Al3Ga2PAs4 (space group Imm2), pressure: 2 GPa / N12 / theoretical band gap 1.43 eV
LuAgSSe (space group R-3m), (11-20)-plane biaxial strain: -3% / HISS / theoretical band gap 2.68 eV
Y2ZrIn2 (space group Immm) / HSEsol / theoretical band gap 0.00 eV
Ir3Ni (space group R-3m) / GGA-PBEsol / magnetic moment 0.03 μB per atom
AgAlGeO4 (space group I-4) / r²SCAN / formation energy -1.96 eV per atom
wurtzite magnesium selenide, +0.75% strain applied along the [11-20] axis / r²SCAN / mean transverse strain -0.258 %
TaWN2 (space group Pmn2_1) / PET-MAD-S 1.6 (machine-learned potential) / volume 12.4 Å³ per atom
Sc2In2S (space group R-3m) / HSE (remark: without LO-TO splitting) / highest zone-center phonon 365 cm⁻¹
Cd4HgSTe4 (space group R3m) / r²SCAN+SOC (remark: doubtful: the gap is so narrow that the bands may be crossed or inverted) / theoretical band gap 0.09 eV
LaYCuZn (space group P4mm), in the LaYAuZn lattice / GGA-PBEsol / density of states within about 0.2 eV of the Fermi level 1.002 states/eV per atom / mean Fermi velocity 2.915 10⁵ m/s / Drude plasma energy (mean over directions) 3.874 eV / Drude plasma energy (in the basal plane) 4.042 eV / Drude plasma energy (along c) 3.514 eV / resistivity times mean free path, ρλ (mean over directions) 13.20 10⁻¹⁶ Ω m²
Ti5MoCo4 (space group P4/mmm) / r²SCAN (remark: without LO-TO splitting) / highest zone-center phonon 338 cm⁻¹
InGaAl3As5 (space group Imm2) / optB86b-vdW / theoretical band gap 0.96 eV